Computed values

According to GGA-PBEsol, PdTa3 (space group #223) (remark: without LO-TO splitting) has a maximum zone-center phonon frequency (no LO-TO splitting) of 247 cm-1.